formula, symmetry, system, functional, result
Li2MgI4, Cmmm, -, SCAN+rVV10, calculated smallest direct gap 4.091 eV
CdB2O3F2, P31m, -, HSE, calculated smallest direct gap 5.012 eV; hole mass (harmonic mean over directions) 1.611 m_e
In3AlP3As, P3m1, "-2.25% biaxial strain in the (0001) plane, other dimensions held", HSE, "calculated smallest direct gap 1.508 eV; hole mass (harmonic mean over directions) 0.244 m_e; energy relative to the unstrained cell 14.20 meV/atom; mean in-plane stress, positive in tension -4.212 GPa"
C26H10F4S4, P21/c, at 0.5 GPa, RS-DDH, calculated smallest direct gap 3.455 eV
InGaAl5P7, R3m, "(0001) in-plane biaxial strain of +2%, no out-of-plane cell relaxation", HSE, "calculated smallest direct gap 2.156 eV; hole mass (harmonic mean over directions) 0.394 m_e; energy relative to the unstrained cell 10.85 meV/atom; mean in-plane stress, positive in tension 3.932 GPa"
Y3AlO6, R3, at 9 GPa, HSE06@PBE, calculated smallest direct gap 6.508 eV
MgCd2Zn3Te6, Cm, "biaxial ε_∥ = -2.25%, (010) plane", GW (G0W0 from r2SCAN), calculated smallest direct gap 2.061 eV
BaLi4Se3, Cmcm, -, r²SCAN, calculated smallest direct gap 3.006 eV
LiScRhSb, F-43m, -, HISS, calculated smallest direct gap 1.547 eV; hole mass (harmonic mean over directions) 0.264 m_e
SnPt4S10, C2/m, at 6 GPa, HSE06+D3(BJ), calculated smallest direct gap 1.091 eV
La6AgAuO12, C2/m, -, rMS-RPBEl, calculated smallest direct gap 1.575 eV
Rb2AgLuF6, Fm-3m, -, DD-r2SCANH, calculated smallest direct gap 7.830 eV; median energy of the optical transitions 19.67 eV
ZnSbSe2I, C2/m, -, r²SCAN, calculated smallest direct gap 1.691 eV
In2GaAlSe4, I-4, -, B1WC, calculated smallest direct gap 2.432 eV
Ba2CuInO3S, P4/nmm, -, vdW-DF, calculated smallest direct gap 0.186 eV
SO3, P21/c, -2% uniaxial strain along [001], HSE06+D3(BJ), calculated smallest direct gap 7.563 eV